{"compound": "tungsten diarsenide", "space_group": "C2/m, no. 12", "method": "r²SCAN+rVV10", "formation enthalpy [eV/atom]": -0.09}
{"compound": "Mn2VTe5", "space_group": "P1, no. 1", "method": "r²SCAN+rVV10", "maximum on-site magnetic moment [Bohr magnetons]": 3.95, "net magnetization [T]": 0.52, "magnitude of the spin polarisation of the Fermi-level density of states [%]": 86, "ferromagnetic stabilization energy relative to the lowest competing magnetic order [meV per magnetic atom]": 20}
{"compound": "CrOsTcO6", "space_group": "R3", "method": "r²SCAN+U", "volume [Å³/atom]": 11.3}
{"compound": "CuSc3O6", "space_group": "P-1, no. 2", "method": "r²SCAN", "volume [Å³/atom]": 11.4}
{"compound": "PdTi3O8", "space_group": "Pmmm, no. 47", "method": "HSE", "calculated energy gap [eV]": 1.52}
{"compound": "Ta4MnC5", "space_group": "R-3m, no. 166", "method": "r²SCAN", "formation enthalpy [eV/atom]": -0.49}
{"compound": "Ge2MoO7", "space_group": "C2, no. 5", "method": "r²SCAN", "volume [Å³/atom]": 13.1}
{"compound": "(221) La3GdO surface", "space_group": "Pm-3m, no. 221", "method": "r²SCAN+rVV10", "surface energy σ [J/m^2]": 1.07}
{"compound": "Heusler ScPd2Ga", "method": "r²SCAN", "total magnetic moment per atom [μB per atom]": 0.00}
{"compound": "FePdPt2", "space_group": "P4/mmm, no. 123", "method": "r²SCAN", "bulk modulus K [GPa]": 228}
{"compound": "Zn2O", "space_group": "Cmc21, no. 36", "method": "r²SCAN", "volume [Å³/atom]": 12.9}
{"compound": "Ba2SrGe2", "space_group": "R3, no. 146", "method": "r²SCAN", "formation enthalpy [eV/atom]": -0.60}
{"compound": "Cu2As", "space_group": "Amm2, no. 38", "system": "no spin", "method": "r²SCAN+rVV10", "calculated energy gap [eV]": 0.00}
{"compound": "CdGe5Mo2O12", "space_group": "P312", "method": "r²SCAN+U", "total magnetic moment per atom [μB per atom]": 0.00}
{"compound": "Mg3Ag2", "space_group": "I4/mmm, no. 139", "system": "no spin", "method": "r²SCAN", "volume [Å³/atom]": 18.9}
{"compound": "Mn2Zn3Sb4", "space_group": "P3m1", "method": "r²SCAN+rVV10", "formation enthalpy [eV/atom]": -0.07}